Within a mean-field microkinetic model on RPBE//rev-vdW-DF2 (worse than guessing on published processes), Ir(acac)3-based thermal ALD of iridium on iridium (111) with (CH3)3CNH2 as the reactant gas (doses: 10 Pa for 2 s then 100 Pa for 10 s, with 5 s purges, acac: acetylacetonate) (remark: this model missed its lab check; the model has no sink for the precursor's carbon, so any that stays limits growth; no growth of Ir; that may be false, as this functional puts deposition too far uphill) is found to have a net Ir growth per cycle (100 °C) of 0.00 atoms/nm² and a net Ir growth per cycle (200 °C) of 0.00 atoms/nm².